crystal  symmetry  system  theory  remark  net spin on the atom (in its Voronoi cell) [electrons]
silicon  -  substitutional Rh dopant, charge 0, spin 1/2, about C3v symmetry, nucleus: Si with 1 Rh at 2.30 Å and 3 Si at 2.35 to 2.39 Å, 3.9 Å from the atom with the most spin, mean of 3 alike  DD-PBE0 on HSE06 geometries  sensitive to the k-mesh  0.041
β-silicon nitride  P6_3/m  Fe interstitial, charge 0, spin 1, about S6 symmetry, nucleus: Si with 4 N at 1.73 to 1.74 Å, 4.53 Å from the atom with the most spin, mean of 6 alike  PBEsol on HSE06 geometries  -  -0.002
4H-silicon carbide  -  Mn at the Si position, 4H polytype, charge +1, spin 1, on the hexagonal site of Si, about C3v symmetry, nucleus: Si with 4 C at 1.87 to 1.90 Å, 3.11 Å from the atom with the most spin, mean of 3 alike  PBEsol on HSE06 geometries  may be spin-contaminated  0.011
monoclinic hafnia  P2_1/c  O vacancy neighboring Ti at the Hf position, charge -2, spin 1, on the O site with 4 Hf at a mean 2.20 Å, about C1 symmetry, nucleus: Hf with 6 O at 2.03 to 2.26 Å, 3.41 Å from the atom with the most spin  PBEsol on HSE06 geometries  -  0.048